compound & system & theory & result \\
\hline
[Pb(C$_{6}$H$_{4}$O$_{2}$)$_{2}$]2− in water & distorted seesaw, singlet, ligand bound by 4 phenolic O; ligand, in any protonation state: catecholate & B3LYP-D4/C-PCM with no outer waters & zero-point energy 446.7 kJ/mol; coordination number of Pb 4 \\
aqueous [Sn(SO4)2]²⁻ & distorted pyramidal, with the ion at the apex, singlet, ligand bound by 4 sulfuryl O; ligand, in any protonation state: sulfate & B3LYP-D4/C-PCM with no outer waters & zero-point energy 85.9 kJ/mol; coordination number of Sn 4 \\